{"compound": "In2Al3P5", "space_group": "#44", "method": "PET-OMat-S (machine-learned potential)", "ΔHf [eV atom⁻¹]": -0.47}
{"compound": "Bi2ScFeO6", "space_group": "#146", "method": "DFT (PBEsol)", "ΔHf [eV atom⁻¹]": -1.85}
{"compound": "WMoS2Se2", "space_group": "Pm", "method": "DFT-LDA", "remark": "doubtful: it includes the strain energy of another functional's geometry", "ΔHf [eV atom⁻¹]": -0.86}
{"compound": "Ti2NbMoSi8", "space_group": "#21", "method": "DFT (PBEsol)", "remark": "doubtful: it includes the strain energy of another functional's geometry", "ΔHf [eV atom⁻¹]": -0.63}
{"compound": "NaLiTa2O6", "space_group": "R3", "method": "DFT (PBE)", "ΔHf [eV atom⁻¹]": -2.68}
{"compound": "CaMnSi", "space_group": "P4/nmm", "method": "DFT-LDA", "remark": "doubtful: it includes the strain energy of another functional's geometry", "ΔHf [eV atom⁻¹]": -0.32}
{"compound": "LaScTaNbO8", "space_group": "#5", "method": "PBE+rVV10L", "remark": "doubtful: it includes the strain energy of another functional's geometry", "ΔHf [eV atom⁻¹]": -3.17}
{"compound": "WZ InAs", "method": "DFT-LDA", "remark": "doubtful: it includes the strain energy of another functional's geometry", "ΔHf [eV atom⁻¹]": -0.21, "expt.": "InAs (F-43m): formation enthalpy -58.6 kJ/mol, or -0.304 eV/atom (298 K)"}